When InGaTe3 in P21/c is calculated with DFT (LDA) (remark: doubtful: it includes the strain energy of another functional's geometry), the E_f is -0.25 eV atom⁻¹.
When Fe4Ge (110) in I4/m (13.1-Å-thick slab) is calculated with DFT (r2SCAN), the density of electronic states g(E) within roughly 0.2 eV on either side of the Fermi level is 0.712 states/eV per atom, the spin polarization near the Fermi level is -47.32 % and the largest atomic spin magnetic moment is 2.878 μB.
When Fr2AgAuCl6 (100) in I4/mmm (7.2-Å-thick slab) is calculated with hybrid DFT (HSE06), the ionisation energy is 7.14 eV.
When CoAgCu5 (11-20) in R3m (6.5-Å-thick slab) is calculated with DFT (LDA), the spin polarization near the Fermi level is -42.31 % and the largest atomic spin magnetic moment is 1.775 μB.
We ran SCAN+rVV10 on the (100) surface of HgS in Pmmn (8.4 Å film) and found that its ionisation energy is 6.03 eV. In experiments on HgS (phase not stated), the ionisation energy is 5.9 eV (photoelectric threshold).
We ran DFT (LDA) on Ba substituting for K in KYRuH6 in F-43m (1 in 8) (remark: doubtful) and found that its total spin magnetic moment of the cell is 0.020 μB and its largest atomic spin magnetic moment is 0.001 μB.
When RhBi2 (010) in P21/c (10.2-Å-thick slab) is calculated with HSEsol+SOC, the computed band gap is 0.00 eV. As measured, bulk RhBi2 (phase not stated) has a band gap of 0 eV (a metal, no gap).
When W5RuPt4 (101) in P4/mmm (10.8-Å-thick slab) is calculated with DFT (LDA), the WF is 4.96 eV.